Computed values

bare Co(0001), surface Co atom (bonded to 9 Co, and to Cl of the adsorbate; level with the adsorbate-free surface's top heavy atom; one of 6 alike) beside reacted GaCl3 (split into ClGa (on Co) and 2 × Cl (on Co)), coverage 1.19 per nm² / RPBE ΔSCF on r2SCAN+rVV10 geometries (remark: its lab check passed, but had no case like this; its calibration, in a metal, may not carry over; other products may be lower; about the mean of a spin-split line) / BE(Co 2p3/2) relative to the Fermi edge with single-line experimental calibration: 778.06 eV
hydroxylated m-ZrO2(-111) at a bridging OH coverage of 4.5 nm⁻², Co atom (in C12H10Co2O6; bonded to 6 C and Co) of reacted dicobalt hexacarbonyl tert-butylacetylene (rearranged), coverage 0.75 × 10¹⁴ cm⁻² / HSE06 ΔSCF on r2SCAN+rVV10 geometries (remark: its lab check passed, but had no case like this; its calibration, in a metal, may not carry over; other products may be lower; less sure for a transition metal in a compound) / Co 2p3/2 core ionization energy (relative to the vacuum level of the surface with no adsorbate, calibrated using one experimental peak): 785.83 eV
α-cristobalite SiO2(101) with 4.9 single silanols per nm², Co atom (in CoHS; bonded to S, and to 2 O of the surface) of the adsorbed product of the step O-Co(C5H5)* + H2S → O-Co(SH)* + CpH (earlier: CoCp2 binds at O-H and loses Cp as CpH), coverage 0.61 per nm² / PBEsol ΔSCF on r2SCAN+rVV10 geometries (remark: its lab check passed, but had no case like this; its calibration, in a metal, may not carry over; the product may have lower forms; less sure, as electrons probably drifted into a level that the hole pulls down; about the mean of a spin-split line; functionals disagree widely; less sure for a transition metal in a compound) / Co 2p3/2 core ionization energy (relative to the vacuum level of the surface with no adsorbate, calibrated using one experimental peak): 786.32 eV
bare Pt(111) slab, Co atom (in C5H5Co; bonded to 5 C, and to 3 Pt of the surface) of the adsorbed product of the step Co(C5H5)(CO)* → Co(C5H5)* + CO* (earlier: CoCp(CO)2 dissociates at its bond to CO), coverage 0.94 × 10¹⁴ cm⁻² / RPBE ΔSCF on r2SCAN+rVV10 geometries (remark: its lab check passed, but had no case like this; the program warned about the relaxation's electronic state; its calibration, in a metal, may not carry over; the product may have lower forms; less sure for a transition metal in a compound) / BE(Co 2p3/2) relative to the Fermi edge with single-line experimental calibration: 778.39 eV
Ru(0001) with a quarter monolayer of atomic oxygen adsorbed at hcp hollows in a (2×2) arrangement, Co atom (in C12H9Co2O6; bonded to 5 C, and to 2 Ru of the surface) of reacted dicobalt hexacarbonyl tert-butylacetylene (split into C12H9Co2O6 (on O and Ru) and H (on Ru)), coverage 0.57 × 10¹⁴ cm⁻² / RPBE ΔSCF on r2SCAN+rVV10 geometries (remark: its lab check passed, but had no case like this; its calibration, in a metal, may not carry over; other products may be lower; less sure for a transition metal in a compound) / BE(Co 2p3/2) relative to the Fermi edge with single-line experimental calibration: 779.34 eV